DFT results

According to HISS, an N vacancy near the interface of SiO2 on Si3N4 (model 2) (6.3 Å into the amorphous Si3N4 from interface 2, at a site bonded to 3 Si) (remark: one site in one model; shallow levels aren't counted; its rebonding leaves an atom further out short of a bond; the defect moves or rebonds away from this site) has a stable defect charge at E$_{F}$ − E$_{V}$ = 0, with E$_{V}$ that of a-Si$_{3}$N$_{4}$ of 3 e and an equilibrium charge state at E$_{F}$ = E$_{C}$ in a-Si$_{3}$N$_{4}$ of -3 e.